First-principles data

[GGA-PBEsol] LuYAu2 intermetallic (space group #225), wavelength: 633, thickness: 10: least plasma energy over polarisations = 5.33 eV, ratio of the second-greatest to the greatest of the three principal plasma energies = 1, reflectance at 633 nm = 55 %, plasmonic quality −ε1/ε2 at 633 nm = 0.73, lightness L* = 70, redness a* = 9
[r²SCAN] NaCu2S2 (space group P-3m1): least plasma energy over polarisations = 1.55 eV, share of sunlight that a flat surface absorbs = 59 %, ratio of the second-greatest to the greatest of the three principal plasma energies = 1
[GGA-PBEsol] Li3BaHg2 intermetallic (space group #191), wavelength: 555, thickness: 10: least plasma energy over polarisations = 4.05 eV, ratio of the second-greatest to the greatest of the three principal plasma energies = 0.80, width of the clear window above the lowest plasmon = 0.00 eV, reflectance at 555 nm = 73 %, plasmonic quality −ε1/ε2 at 555 nm = 1.56, lightness L* = 88
[r2SCAN+D3] barium nitride Ba3N (space group #193): least plasma energy over polarisations = 2.02 eV, share of sunlight that a flat surface absorbs = 58 %
[r2SCAN+rVV10] calcium platinum nitride CaPtN (space group #123): least plasma energy over polarisations = 1.73 eV, share of sunlight that a flat surface absorbs = 48 %, plasmonic quality −ε1/ε2 at 633 nm = 0.00, reflectance at 633 nm = 53 %, contrast of the reflectance between polarisations at 633 nm = 63 points
[r²SCAN] lead zinc sulfide Pb3Zn17S17 (space group #156), wavelength: 555, thickness: 200: least plasma energy over polarisations = 0.00 eV, ratio of the second-greatest to the greatest of the three principal plasma energies = 1, reflectance at 555 nm = 21 %, plasmonic quality −ε1/ε2 at 555 nm = 0.00, lightness L* = 52, redness a* = 0.00
[GGA-PBE] strontium bismuth iodide SrBiI (space group #129), wavelength: 633, thickness: 10: least plasma energy over polarisations = 0.42 eV, width of the clear window above the lowest plasmon = 0.00 eV, reflectance at 633 nm = 60 %, plasmonic quality −ε1/ε2 at 633 nm = 0.00, lightness L* = 65, redness a* = 28
[r²SCAN] Cu3Al (space group Pmmn), wavelength: 1240, thickness: 10: least plasma energy over polarisations = 7.58 eV
[GGA-PBEsol] SrPd2Tl2 intermetallic (space group #139), wavelength: 633, thickness: 10: least plasma energy over polarisations = 4.40 eV, reflectance at 633 nm = 69 %, plasmonic quality −ε1/ε2 at 633 nm = 0.95, lightness L* = 81, redness a* = 4, yellowness b* = 24
[GGA-PBEsol] MgHgCd intermetallic (space group #99), wavelength: 300, thickness: 10: least plasma energy over polarisations = 8.37 eV, ratio of the second-greatest to the greatest of the three principal plasma energies = 0.98, reflectance at 300 nm = 87 %, plasmonic quality −ε1/ε2 at 300 nm = 4.54, lightness L* = 95, redness a* = -1
[r²SCAN] hafnium titanium antimonide Hf2TiSb (space group #82), wavelength: 633, thickness: 10: least plasma energy over polarisations = 1.02 eV, ratio of the second-greatest to the greatest of the three principal plasma energies = 0.57, reflectance at 633 nm = 53 %, plasmonic quality −ε1/ε2 at 633 nm = 0.00, lightness L* = 77, redness a* = 0.00
[r²SCAN] inverse perovskite PbSr3N: least plasma energy over polarisations = 2.52 eV, share of sunlight that a flat surface absorbs = 67 %, plasmonic quality −ε1/ε2 at 633 nm = 0.00, reflectance at 633 nm = 12 %
[r2SCAN+rVV10] calcium copper bromide Ca2Cu2Br (space group #194), wavelength: 633, thickness: 10: least plasma energy over polarisations = 0.81 eV, reflectance at 633 nm = 56 %, plasmonic quality −ε1/ε2 at 633 nm = 0.00, lightness L* = 73, redness a* = 5, yellowness b* = 17
[r2SCAN+rVV10] lithium mercury iodide LiHgI (space group #63): least plasma energy over polarisations = 0.01 eV, share of sunlight that a flat surface absorbs = 64 %, plasmonic quality −ε1/ε2 at 633 nm = 0.00, reflectance at 633 nm = 39 %
[r²SCAN] strontium palladium phosphide SrPdP (space group #187): least plasma energy over polarisations = 1.55 eV, share of sunlight that a flat surface absorbs = 49 %, plasmonic quality −ε1/ε2 at 800 nm = 0.90, reflectance at 800 nm = 58 %, transmittance of daylight through a film 10 nm thick = 54 %, contrast of the reflectance between polarisations at 800 nm = 52 points
[GGA-PBEsol] barium copper zinc phosphide BaCuZnP2 (space group #119), wavelength: 633, thickness: 10: least plasma energy over polarisations = 3.33 eV, reflectance at 633 nm = 32 %, plasmonic quality −ε1/ε2 at 633 nm = 0.00, lightness L* = 65, redness a* = -2, yellowness b* = -3
[r²SCAN] Y2Mg2Ru (space group I4/mmm), wavelength: 633, thickness: 10: least plasma energy over polarisations = 4.16 eV, reflectance at 633 nm = 60 %, plasmonic quality −ε1/ε2 at 633 nm = 0.32, lightness L* = 81, redness a* = 0.00, yellowness b* = 2
[GGA-PBEsol] SrIn5Sn2 (space group I4/mmm), wavelength: 532, thickness: 10: least plasma energy over polarisations = 6.20 eV, reflectance at 532 nm = 84 %, plasmonic quality −ε1/ε2 at 532 nm = 1.96, lightness L* = 93, redness a* = 0.00, yellowness b* = 1
[GGA-PBEsol] barium copper arsenide BaCu2As2 (space group #139), wavelength: 555, thickness: 10: least plasma energy over polarisations = 3.44 eV, ratio of the second-greatest to the greatest of the three principal plasma energies = 1, reflectance at 555 nm = 42 %, plasmonic quality −ε1/ε2 at 555 nm = 0.00, lightness L* = 71, redness a* = 3
[GGA-PBEsol] Mg2PtCd (space group Fm-3m), wavelength: 633, thickness: 10: least plasma energy over polarisations = 7.66 eV, ratio of the second-greatest to the greatest of the three principal plasma energies = 1, reflectance at 633 nm = 77 %, plasmonic quality −ε1/ε2 at 633 nm = 1.02, lightness L* = 92, redness a* = -3
[GGA-PBEsol] BaCu2Zn intermetallic (space group #166), wavelength: 555, thickness: 10: least plasma energy over polarisations = 3.41 eV, ratio of the second-greatest to the greatest of the three principal plasma energies = 1, reflectance at 555 nm = 59 %, plasmonic quality −ε1/ε2 at 555 nm = 0.67, lightness L* = 82, redness a* = 3
[r²SCAN] KTl2 intermetallic (space group #227): least plasma energy over polarisations = 5.63 eV, share of sunlight that a flat surface absorbs = 15 %, plasmonic quality −ε1/ε2 at 800 nm = 2.57, reflectance at 800 nm = 87 %, transmittance of daylight through a film 10 nm thick = 55 %, contrast of the reflectance between polarisations at 800 nm = 0 points
[r2SCAN+rVV10] Lu2HBr2 (space group #166): least plasma energy over polarisations = 0.28 eV, share of sunlight that a flat surface absorbs = 71 %, plasmonic quality −ε1/ε2 at 633 nm = 0.00, reflectance at 633 nm = 27 %, share of daylight that a film 10 nm thick passes = 56 %
[r2SCAN+rVV10] thorium telluride Th2Te5 (space group #139): least plasma energy over polarisations = 0.77 eV, share of sunlight that a flat surface absorbs = 51 %, plasmonic quality −ε1/ε2 at 633 nm = 0.00, reflectance at 633 nm = 41 %
[GGA-PBEsol] CaZnGa intermetallic (space group #44), wavelength: 633, thickness: 10: least plasma energy over polarisations = 3.71 eV, reflectance at 633 nm = 66 %, plasmonic quality −ε1/ε2 at 633 nm = 0.40, lightness L* = 83, redness a* = 1, yellowness b* = 6
[GGA-PBEsol] scandium aluminum germanide Sc2AlGe (space group #225), wavelength: 250, thickness: 10: least plasma energy over polarisations = 5.24 eV, reflectance at 250 nm = 44 %, plasmonic quality −ε1/ε2 at 250 nm = 0.20, lightness L* = 83, redness a* = 2, yellowness b* = 3
[GGA-PBEsol] lithium zinc germanide LiZnGe (space group #129), wavelength: 633, thickness: 10: least plasma energy over polarisations = 3.72 eV, width of the clear window above the lowest plasmon = 0.00 eV, reflectance at 633 nm = 60 %, plasmonic quality −ε1/ε2 at 633 nm = 0.20, lightness L* = 68, redness a* = 18
[GGA-PBEsol] LiMgIn intermetallic (space group #107), wavelength: 800, thickness: 10: least plasma energy over polarisations = 2.91 eV, ratio of the second-greatest to the greatest of the three principal plasma energies = 1, reflectance at 800 nm = 72 %, plasmonic quality −ε1/ε2 at 800 nm = 0.39, lightness L* = 90, redness a* = -3
[GGA-PBEsol] scandium rhodium oxide Sc2RhO2 (space group #139), wavelength: 633, thickness: 10: least plasma energy over polarisations = 1.85 eV, reflectance at 633 nm = 23 %, plasmonic quality −ε1/ε2 at 633 nm = 0.00, lightness L* = 62, redness a* = -3, yellowness b* = -15
[GGA-PBEsol] calcium palladium germanide CaPd2Ge2 (space group #139), wavelength: 633, thickness: 10: least plasma energy over polarisations = 5.22 eV, ratio of the second-greatest to the greatest of the three principal plasma energies = 0.91, reflectance at 633 nm = 62 %, plasmonic quality −ε1/ε2 at 633 nm = 0.71, lightness L* = 76, redness a* = 8
[r²SCAN] half-Heusler PtMgSb: least plasma energy over polarisations = 6.26 eV, share of sunlight that a flat surface absorbs = 40 %, transmittance of daylight through a film 200 nm thick = 1 %
[r²SCAN] ordered Ta0.5Nb0.5B2 (space group #71), wavelength: 633, thickness: 10: least plasma energy over polarisations = 8.05 eV, reflectance at 633 nm = 70 %, plasmonic quality −ε1/ε2 at 633 nm = 0.77, lightness L* = 87, redness a* = -2, yellowness b* = 3